Calculated properties

| Crystal | Space group | System | Functional | Remark | Result |
|---|---|---|---|---|---|
| clean Co(0001) surface | - | bis(ethylcyclopentadienyl)ruthenium adsorbed on a full inhibitor layer of (dimethylamino)trimethylsilane (bound by SiMe3(NMe2) → SiC5H14N* + ½ H2; 2.0 per nm²), less one molecule per cell,, 1.47 nm² of surface per supercell | transition-state theory on r2SCAN+rVV10 | not checked against measurements; with estimated vibrations | molecular desorption activation energy from the local Arrhenius slope at 250 °C 1.17 eV; log10 of the desorption prefactor of the molecularly adsorbed species in s⁻¹ at 250 °C 18.2; log10 of the rate constant for non-dissociative desorption in s⁻¹ at 150 °C 4.3; log10 of the rate constant for non-dissociative desorption in s⁻¹ at 250 °C 7.0; log10 of the rate constant for non-dissociative desorption in s⁻¹ at 350 °C 8.8 |
| ZnGaInO4 | No. 10 | Ag(Ga), Ga and Zn ordered in rows, charge -1, spin 1/2, about Cs symmetry, nucleus: O with 1 Ga at 1.90 Å, 2 Zn at 2.02 Å and 1 Ag at 2.15 Å, 2.15 Å from the atom with the most spin | hybrid DFT (HSE06) | - | ¹⁷O A-tensor eigenvalue of smallest magnitude -26.8 MHz; principal component of A(¹⁷O) with the second-largest magnitude -26.8 MHz; largest-magnitude principal value of the ¹⁷O hyperfine tensor -113 MHz; core spin-polarisation contribution to A_iso(¹⁷O) 24.3 MHz |
| KTaO3 crystallizing in the ilmenite structure type | - | vanishing stress tensor | DFT-PBEsol | not checked against measurements; the ilmenite-type cell's phonons weren't tested | total energy referenced to the perovskite polymorph 214.1 meV per formula unit |
| S impurity at the Σ5 (210)[001] symmetric tilt grain boundary in face-centered cubic Cu | - | Γ = 1/0.86 atoms/nm² | DFT (r2SCAN) | not checked against measurements | free surface segregation energy E_seg (bulk Cu substitutional reference, as-cleaved solute site, exothermic negative) -2.48 eV |
| O at the Σ11 (113)[1-10] symmetric tilt grain boundary in fcc Ir | - | one solute atom per 0.86 nm² | DFT-PBEsol | only its sign in r2SCAN was checked against measurements | change in Griffith work of interfacial separation per solute atom (Rice-Wang, negative if embrittling), solute kept at the site where cleavage finds it -2.47 eV |
| the reaction CH2CC* → CH2* + C2* on Mo(111) | - | - | rev-vdW-DF2 | not checked against measurements | ΔE_rxn (species adsorbed separately) -0.05 eV |
| Langmuir–Hinshelwood step Al(CH3)2* + RhF6* → Al(CH3)2F* + RhF5* on Rh(111) | - | - | rev-vdW-DF2 | this method puts whole depositions too far uphill | ΔE_rxn (species adsorbed separately) -2.58 eV |
| bare Ru(0001) surface | - | ordered monolayer of the thiol C4H10S (R-SH → RS* + ½ H2, R = butyl), 3.97 molecules/nm², 1 per cell | rev-vdW-DF2 | this kind of calculation missed its lab check; such changes were mostly too negative | ΔΦ -1.54 eV |